Calculated properties

surface reaction IrF₆(ads) + Si(ads) → IrF₅(ads) + SiF(ads) on Ir(211) bearing 3.7 preadsorbed Si per nm², 1.09 nm² surface supercell
functional: RPBE//rev-vdW-DF2
remark: it may split as it lands; only an estimate, as no saddle converged
reaction barrier referenced to the separately adsorbed reactants: 0.48 eV